{"formula": "reaction Ru(dmpd)* + O* → Ru* + CH3C(CH2)CHC(CH3)CH2O* on Ru(0001)", "case": "dmpd: 2,4-dimethylpentadienyl", "xc": "rev-vdW-DF2", "remark": "the saddle is only one stage's, and another may be higher; DFT didn't follow the whole path; the saddle is mainly another motion than the bond's breaking", "Ru-C distance in the transition state (breaking bond) [Å]": 2.11, "C-O distance in the transition state (forming bond) [Å]": 1.44, "magnitude of the transition state's imaginary frequency (rigid slab) [cm-1]": 75, "net Bader charge on the adsorbate in the transition state [e]": -0.50, "zero-point correction to the forward barrier [eV]": -0.01}